GAM run on AlCa₂O₆Ta [Fm3̄m, cubic] finished: electron effective mass m* = 0.86 m_0
hybrid DFT (HSE06) run on C₂CuK [P4/mmm, tetragonal] finished: electron effective mass m* = 0.57 m_0
DFT (r2SCAN) run on Cs3AuCl2 [I4/mmm] finished: electron effective mass m* = 0.47 m_0
LMBJ run on BaSrGa4O8 [F-43m] finished: electron effective mass m* = 0.41 m_0
LDA+SOC run on ordered Mg₀.₅Hg₀.₅S [Pmn2₁, orthorhombic] finished: electron effective mass m* = 0.15 m_0
mBEEF run on AlBr₆Rb [P1, triclinic] (remark: doubtful) finished: electron effective mass m* = 2.35 m_0
DFT (PBEsol) run on CsRbHfCl2I4 [Cm] (remark: doubtful) finished: electron effective mass m* = 1.28 m_0
DFT (r2SCAN) run on GeIrV [F4̄3m, cubic] finished: electron effective mass m* = 0.42 m_0
DFT (LDA) run on HK₃O₄Se [P4̄3m, cubic] finished: electron effective mass m* = 1.93 m_0
DFT (LDA) run on Ga₃InO₈Zn₂ [R3̄m, rhombohedral] finished: electron effective mass m* = 0.23 m_0
DFT (LDA) run on BiOS₂Y [Ima2, orthorhombic] finished: electron effective mass m* = 0.20 m_0
TASK run on SnSi3O8 [Pmmm] finished: electron effective mass m* = 0.44 m_0
r2SCAN+D4 run on strontium zincate [P3₁21, trigonal] finished: electron effective mass m* = 0.38 m_0
DFT (r2SCAN) run on S₆SnZr₂ [C2/m, monoclinic] finished: electron effective mass m* = 0.62 m_0
TM run on YSc2InN4 [Pmmm] finished: electron effective mass m* = 0.30 m_0
hybrid DFT (HSE06) run on OSeZn₂ [I4̄2d, tetragonal] finished: electron effective mass m* = 0.15 m_0